Simulation summary

CuAl2 (space group I4/mcm), randomly placed Ge atoms on Al sites, 6.2 per 100 lattice sites, or 9% of the Al sites; r²SCAN on PBEsol geometries; rough share of the projected density of states at the Fermi level (on Cu): 52 %; rough share of the projected density of states at the Fermi level (on Al): 39 %; rough share of the projected density of states at the Fermi level (on Ge): 8 %
O vacancy with 2 N in place of 2 O beside it near the interface of amorphous SiO2 on β-Ga2O3(-201), depth 1.0 Å in β-Ga2O3 (from interface 1); hybrid DFT (HSE06) (remark: one site in one model); net spin moment (charge state +1): 1 μB; largest Hirshfeld spin of one atom, on N (charge state +1): 0.77 μB
SiH3SiHSiH3 on Ni-terminated δ-Ni2Si(100) (b < a < c setting) with 5.7 CO nm⁻² preadsorbed, surface cell area 1.05 nm²; RPBE//rev-vdW-DF2 (remark: the same calculation in rev-vdW-DF2 missed its lab check on clean surfaces; the layer rearranges into a higher form than its reference, and a lower one may exist; an adsorbate has partly split); formation energy (against SiH4(g) and H2(g)): 0.10 eV
zinc-blende InP (space group F-43m), S on P's site next to a vacancy of P, charge +1, spin 1/2, about C1 symmetry, nucleus: In with 2 P at 2.63 to 2.71 Å and 2 In at 3.22 to 3.23 Å, 3.22 Å from the atom with the most spin; r²SCAN on HSE06 geometries (remark: this charge is never the stable one; the isotropic part lacks core polarization; in a test radical the isotropic part was over 25% off the all-electron value); isotropic ¹¹⁵In hyperfine coupling a: -300 MHz; axial ¹¹⁵In hyperfine coupling b (A∥ = a + 2b): 62.1 MHz
clean InN(10-10), reaction Ga(CH3)3(g) → Ga(CH3)2* + CH3* (dissociative adsorption; Ga(CH3)2 goes to the N atom and CH3 to the In atom) at two top atoms that face each other across a trough (bare In and bare N), 1.61 nm² cell; r²SCAN+rVV10 (remark: this method missed its lab check on barriers); activation barrier (from the adsorbed state): 0.02 eV; transition-state energy (relative to the separated reactants): -1.92 eV; reverse barrier: 0.22 eV
clean (-111) face of HfO2 in the monoclinic phase, surface O atom (bonded to 2 Hf, and to Ga of the adsorbate; level with the adsorbate-free surface's top heavy atom) beside the adsorbed product of the step GaEt3 → GaEt2* + Et*, surface coverage 0.76 nm⁻²; r²SCAN+rVV10 (remark: the product may have lower forms); shortest bond length O-Hf: 2.03 Å; longest bond length O-Hf: 2.17 Å; bond length O-Ga (to the adsorbate): 1.91 Å
Ge(100)-(2×1) surface made up of H–Ge–Ge–OH dimers with all OH groups on one side of the row, band of the O-H stretch of weakly hydrogen-bonded OH bonded to Ge and Hf (one mode per cell) at the reacting site after the step O-H* + HfCl4 → O-HfCl3* + HCl, cell area 1.3 nm²; DFT-PBEsol (remark: not checked against measurements; the product may have lower forms; rough, from few k-points); infrared intensity (per cell, summed over both in-plane directions): 18 km/mol
a-SiBCN containing 8 at.% H (Si28B24N54C8H10 cell), reaction B-N + HBr → B-Br + H-N of one molecule with one B-N bond, at one 1.44 Å bond picked as typical, with the attacked B bonded to 2 N and 1 C, and the leaving N to 2 B and 1 Si at angles of 98° and 129° to the bond, with the molecule beside it, before it reacts; r²SCAN+rVV10 (remark: the glass is a bond-switching model); distance from the attacked B to the leaving N: 1.50 Å; distance from the attacked B to the molecule's Br: 2.16 Å; distance from the molecule's Br to the transferred H: 1.48 Å; distance from the leaving N to the transferred H: 2.32 Å
amorphous In-Ga-Zn oxide (In:Ga:Zn = 2:1:3), O atom (bonded to 2 In, 1 Ga and 1 Zn; to 2 In and 1 Ga without the defect; 2.52 Å from the defect) at an O vacancy holding one H (charge -1; as H on metal; the missing O was bonded to 2 In and 2 Zn; nearest metals Zn at 1.7 Å, In at 1.8 Å, Zn at 2.0 Å, In at 2.4 Å and In at 3.5 Å); LAK on r²SCAN geometries (remark: such values missed their lab check; a learned potential made the glass; it may ionize in a larger cell; metals trap two of the electrons, and in HSE06 such forms are almost never as stable as charge +1); quadrupole coupling C_Q of ¹⁷O: -4.00 MHz
Ni(PF3)4 adsorbed on the CH3CH(CH2)CH3-precovered (1.8 nm⁻²), Al/Ni-terminated NiAl(110) surface, surface cell area 1.64 nm²; RPBE//rev-vdW-DF2 (remark: the same calculation in rev-vdW-DF2 missed its lab check on clean surfaces); adsorption energy (negative if bound): 0.20 eV; change in adsorption energy from the clean surface (positive if weaker): 0.02 eV
the gas-phase oxidative addition Ru(Me-amd)2(CO) + CH3CH2I → Ru(Me-amd)2(C2H5)I(CO), Me-amd: N,N'-dimethylacetamidinate; ωB97X-D3(BJ) (remark: the path may end in a higher isomer of the product); C-I distance (broken bond, in the product): 4.48 Å; C-I Mayer bond order (broken bond, in the product): 0.00; Ru-C distance (new bond in the product): 2.17 Å; Ru-C Mayer bond order (new bond in the product): 0.95; Ru-I distance (new bond in the product): 2.69 Å; Ru-I Mayer bond order (new bond in the product): 0.98
Ti on Hf's site near the interface of monoclinic HfO2(001) on amorphous SiO2, interface 2, 0.8 Å deep in monoclinic HfO2, 7 bonds to O; HISS (remark: one site in one model; shallow levels aren't counted); stable charge with the Fermi level at the VBM of monoclinic HfO2: 0.00 e; stable charge with the Fermi level at the CBM of monoclinic HfO2: -1 e
amorphous GaZnO_x (Ga/Zn = 1/2), Zn atom (bonded to 4 O; 3.99 Å from the defect) at an O vacancy (charge 0; the missing O was bonded to 2 Ga and 1 Zn; nearest metals Zn at 1.5 Å, Ga at 1.9 Å, Ga at 2.4 Å, Zn at 3.2 Å and Zn at 3.4 Å); HSE06 on r²SCAN geometries (remark: such values missed their lab check; a learned potential made the glass); quadrupole coupling C_Q of ⁶⁷Zn: 27.3 MHz
reaction Pt(Cp)* + H* → Pt* + CpH* on Pt(111); r²SCAN+rVV10//rev-vdW-DF2 (remark: the same calculation in rev-vdW-DF2 missed its lab check; the saddle is only one stage's, and another may be higher; DFT didn't follow the whole path); activation barrier from the separately adsorbed reactants: 1.30 eV
amorphous In-Ga oxide (In:Ga = 1:2), O atom (of a hydroxyl; neighbours Ga at 1.96 Å (which has 5 O), In at 2.23 Å (6 O); H at 0.971 Å; 0.97 Å from the defect) at interstitial H (charge +1; as a hydroxyl; nearest metals Ga at 2.5 Å, Ga at 2.7 Å, Ga at 2.7 Å, In at 2.7 Å and Ga at 3.3 Å); LAK on r²SCAN geometries (remark: such values missed their lab check; a learned potential made the glass; the sign means little, as η is near 1); quadrupole coupling C_Q of ¹⁷O: -7.15 MHz; field-gradient asymmetry η: 0.86
c-indium oxide, defect pair of a N substitutional on O and a Mo substitutional on In, charge +1, spin 1/2, on the In site with 6 O at a mean 2.19 Å, about C1 symmetry, nucleus: In with 6 O at 2.12 to 2.27 Å, 3.4 Å from the atom with the most spin; r²SCAN on HSE06 geometries (remark: the isotropic part lacks core polarization); isotropic ¹¹⁵In hyperfine coupling a: 260 MHz; axial ¹¹⁵In hyperfine coupling b (A∥ = a + 2b): 4.35 MHz
amorphous In-Ga-Zn-O (In:Ga:Zn = 1:2:1), O atom (of a hydroxyl; neighbours In at 2.17 Å (which has 6 O), In at 2.21 Å (6 O), In at 2.63 Å (5 O); H at 0.972 Å; 0.97 Å from the defect) at an O vacancy with two H 2.2 and 4.7 Å away (charge +2; as one H on metal and a hydroxyl; the missing O was bonded to 2 In, 1 Ga and 1 Zn; the metals nearest to the vacant site are Zn at 2.0 Å, Ga at 2.1 Å, In at 2.5 Å, In at 2.9 Å and Ga at 3.2 Å); HSE06 on r²SCAN geometries (remark: such values missed their lab check; a learned potential made the glass); quadrupole coupling C_Q of ¹⁷O: -6.22 MHz; field-gradient asymmetry η: 0.22
bixbyite scandium oxide, diffusion of interstitial Pt, path: the lowest for long-range travel, charge +2; DFT (r2SCAN) (remark: a rival form or path lies close; not checked against measurements); migration barrier at a hydrostatic volume change of -1.5%: 1.448 eV; migration barrier at a hydrostatic volume change of +1.5%: 1.246 eV; migration barrier at -2% biaxial strain in the (001) plane in the most favourable orientation: 1.884 eV; migration barrier at +2% biaxial strain in the (001) plane in the most favourable orientation: 1.335 eV; migration barrier at -1% strain under uniaxial stress along [110] in the most favourable orientation: 1.392 eV; migration barrier at +1% strain under uniaxial stress along [110] in the most favourable orientation: 1.317 eV
RuH(O)F3 + BH3 → RuH2(O)F2 + BH2F ligand-exchange transition state in the gas phase, on the singlet potential energy surface; ωB97X-D3(BJ); magnitude of the imaginary frequency: 37 cm-1; total Hirshfeld charge on the first reactant's atoms: 0.17 e
wurtzite AlN with Zn on 16.7% of the cation sites and Ge on 16.7% of the cation sites, stress-free, one quasi-random Al32Zn8Ge8N48 cell, lowest unconstrained path found for polarization reversal in 48 formula units; HSE06 on r²SCAN+rVV10 geometries (remark: not checked against measurements); switching barrier: 81.6 meV per formula unit
Si adatom on the Pd-terminated Pd2Si(11-20) surface (Fe2P structure), unreconstructed, termination with the lowest surface energy; DFT (r2SCAN) (remark: not checked against measurements; the vibrations may not be converged with the k-points; a lower path may exist; no saddle was resolved above the path's highest minimum; the saddle point is unconfirmed; this ideal face wouldn't be stable in equilibrium; the crystal distorts easily, so it may depend on the cell; may be far off, as the crystal is nearly unstable); Vineyard attempt frequency (across [001]): 3.0 THz
amorphous In-Ga-Zn-O (In:Ga:Zn = 1:4:1), O atom (bonded to 1 In and 2 Ga; 3.45 Å from the defect) at an O vacancy holding one H (charge +1; as H on metal; the missing O was bonded to 1 In, 2 Ga and 1 Zn; nearest metals Ga at 1.8 Å, Zn at 2.1 Å, Ga at 2.3 Å, In at 2.4 Å and Ga at 3.5 Å); DFT (r2SCAN) (remark: such values missed their lab check; a learned potential made the glass); quadrupole coupling C_Q of ¹⁷O: 5.24 MHz; field-gradient asymmetry η: 0.58
amorphous InGaO_x (In/Ga = 1/5), Ga atom (bonded to 5 O; 3.26 Å from the defect) at an O vacancy (charge 0; the missing O was bonded to 3 Ga; nearest metals Ga at 1.5 Å, Ga at 1.6 Å, Ga at 2.1 Å, Ga at 3.3 Å and Ga at 3.4 Å); DFT (r2SCAN) (remark: such values missed their lab check; a learned potential made the glass); quadrupole coupling C_Q of ⁷¹Ga: -16.1 MHz; field-gradient asymmetry η: 0.46
amorphous Ga2O3 (a-Ga2O3), 108 O atoms, defect-free, melt-quenched sample 6; DFT (r2SCAN) (remark: such values missed their lab check; a learned potential made the glass); mean size of the quadrupole coupling C_Q of ¹⁷O (over all): 5.15 MHz; mean size of the quadrupole coupling C_Q of ¹⁷O (over the 4 bonded to 2 metals): 5.18 MHz; mean size of the quadrupole coupling C_Q of ¹⁷O (over the 97 bonded to 3 metals): 5.33 MHz; mean size of the quadrupole coupling C_Q of ¹⁷O (over the 7 bonded to 4 metals): 2.67 MHz
cell of 16 MgO formula units in the NaCl structure with 4 Cd substituting for Mg, stress-free P1 structure, one SQS configuration, axes of the pseudocubic cell with a ≤ b ≤ c; PBEsol on r²SCAN+rVV10 geometries (remark: not checked against measurements); mean Born effective charge of Cd along a: 2.18 e; mean Born effective charge of Cd along b: 2.17 e; mean Born effective charge of Cd along c: 2.26 e; mean Born effective charge of Mg along a: 2.08 e; mean Born effective charge of Mg along b: 2.08 e; mean Born effective charge of Mg along c: 2.05 e
hexagonal Zr (zirconium) (space group P6_3/mmc), sheared along [1-100] on (0001), cell otherwise free to relax; DFT (r2SCAN); true shear stress (at 17.5% shear strain): 3.84 GPa; true shear stress (at 19.2% shear strain): 3.74 GPa; true shear stress (at 21% shear strain): 3.28 GPa
single Fe atom adsorbed on monolayer 1T-PtSe2, unreacted on the surface; rev-vdW-DF2 (remark: the same calculation in r2SCAN+rVV10 missed its lab check; rests on an intact structure that is metastable against reacting with the surface); binding energy against the free atom (positive if bound): 2.34 eV
the gas-phase protolysis MoF5 + (CH3)2NNH2 → Mo(CH3N(CH3)NH)F4 + HF; PBE0-D3(BJ)//ωB97X-D3(BJ) (remark: the same calculation in ωB97M-V missed its lab check on activation energies; the saddle lies below the separated products); activation enthalpy at 298 K (from separated reactants, doublet path): -72.0 kJ/mol
clean Ni(111) surface, O atom (in ClMoO2; bonded to Mo, and to 2 Ni of the surface) of reacted MoO2Cl2 (split into ClMoO2 (on Ni) and Cl (on Ni)), surface coverage 1.20 nm⁻²; r²SCAN ΔSCF on r²SCAN+rVV10 geometries (remark: its lab check passed, but had no case like this; other products may be lower); core-level O 1s binding energy (from the Fermi level, calibrated to one measured line): 530.26 eV
HfZrO4 (space group Pc), Y on Zr's site next to a vacancy of O, polar orthorhombic phase, Hf and Zr in alternate (001) planes, charge 0, spin 1/2, on the O site with 1 Hf and 2 Zr at a mean 2.11 Å, about C1 symmetry, nucleus: O with 2 Zr at 2.10 to 2.36 Å and 2 Hf at 2.17 to 2.20 Å, 2.2 Å from the atom with the most spin; hybrid DFT (HSE06); principal ¹⁷O hyperfine value (smallest in size): -8.19 MHz; principal ¹⁷O hyperfine value (middle in size): -8.38 MHz; principal ¹⁷O hyperfine value (largest in size): -22.4 MHz; core-polarization part of the isotropic ¹⁷O hyperfine coupling: 3.04 MHz
amorphous InZnO_x (In/Zn = 2/1), In atom (bonded to 6 O; 2.81 Å from the defect) at an O vacancy holding two H (charge +2; as one H on metal and a hydroxyl; the missing O was bonded to 1 In and 2 Zn; nearest metals Zn at 1.7 Å, In at 2.1 Å, Zn at 2.5 Å, In at 3.4 Å and In at 3.5 Å); DFT (r2SCAN) (remark: such values missed their lab check, which had only other elements; a learned potential made the glass); quadrupole coupling C_Q of ¹¹⁵In: 169 MHz; field-gradient asymmetry η: 0.75
alpha-quartz silica, Be substitutional on Si, charge -1, spin 1/2, about C1 symmetry, nucleus: O with 2 Si at 1.61 to 1.62 Å, 2.66 Å from the atom with the most spin; hybrid DFT (HSE06); principal ¹⁷O hyperfine value (smallest in size): -5.63 MHz; principal ¹⁷O hyperfine value (middle in size): -5.85 MHz; principal ¹⁷O hyperfine value (largest in size): -11.8 MHz; core-polarization part of the isotropic ¹⁷O hyperfine coupling: 1.38 MHz